formula  case  method  remark  free energy of activation ΔG$_{act}$ (25 °C, max. rise from reactants or any prior minimum) [kJ/mol]  log10 k (Eyring, per bond, k in s⁻¹, 25 °C, 1 M etchant)
NH$_2$O⁻-induced Si–Si cleavage of SiH(OH)$_2$-SiH$_3$ in water (cluster model for Si)  3 added explicit waters, c(etchant) = 1 mol/L, along the associative path  LC-ωPBE-D3(BJ)/SMD//B3LYP-D4  this method missed its lab check  47.3  4.5
Ti–O bond scission in Ti(OH)$_3$-OTi(OH)$_3$, a molecular model of TiO$_2$, via acidic hydrolysis with H$_3$O⁺ in water  hydrolysis in 1 M etchant with 4 extra explicit solvent waters  ωB97M-V/C-PCM//B3LYP-D4  this method missed its lab check; the metal has fewer neighbors than in many solids, so may react far more easily than its film; the metal may hold too few waters; ωB97M-V's barriers on metals are below measured ones; forms with a further bridge, which can be much lower, were left out  61.1  2.1